{"compound": "monoclinic zirconia", "system": "Al–Hf complex (Al_{Zr}–Hf_{Zr}), charge 0, spin 1/2, about C1 symmetry, nucleus: Zr with 7 O at 2.05 to 2.32 Å, 2.32 Å from the atom with the most spin", "method": "HSE", "remark": "a lower, rearranged state exists; the isotropic part lacks core polarization", "axial ⁹¹Zr hyperfine coupling b (A∥ = a + 2b) [MHz]": 0.56}